{"formula": "Cs3RbSn4Bi2Sb2", "sg": "Pm", "case": "2 + 2 superlattice", "xc": "r²SCAN", "remark": "doubtful: the gap is so narrow that the bands may be inverted", "harmonic average of the effective mass of holes over crystal directions [m_0]": 0.227}
{"formula": "zinc-blende ZnSe", "sg": "F-43m", "lab value": "hole mass 0.6 m_e (zincblende, 300 K)", "xc": "HSE", "harmonic average of the effective mass of holes over crystal directions [m_0]": 0.286}